Formula; System; Functional; Remark; Highest filled level relative to the polar Pca21 film's (aligned at the anions) [eV]; Lowest empty level relative to the polar Pca21 film's (aligned at the anions) [eV]
antipolar orthorhombic (Pbca) HfO2 with Ca on 6.25% of the cation sites and compensating vacancies on 3.12% of the O sites; clamped to the polar phase's (001) plane at +2% biaxial strain, in its own lowest orientation, one quasi-random Hf30Ca2O62 cell; HSE06 on r2SCAN+rVV10 geometries; not checked against measurements; -0.07; 0.14
monoclinic (P21/c) Hf0.5Zr0.5O2 with Sr on 3.12% of the cation sites and compensating vacancies on 1.56% of the O sites; clamped to the polar phase's (111) plane at +1% biaxial strain, in its own lowest orientation, one quasi-random Zr16Hf15SrO63 cell; HSE06 on r2SCAN+rVV10 geometries; not checked against measurements; -0.07; -0.07
monoclinic (P21/c) ZrO2 with Ga on 6.25% of the cation sites and compensating vacancies on 1.56% of the O sites; clamped to the polar phase's (111) plane at +3% biaxial strain, in its own lowest orientation, one quasi-random Zr30Ga2O63 cell; HSE06 on r2SCAN+rVV10 geometries; "not checked against measurements; the polar phase is strongly distorted"; -0.13; 0.03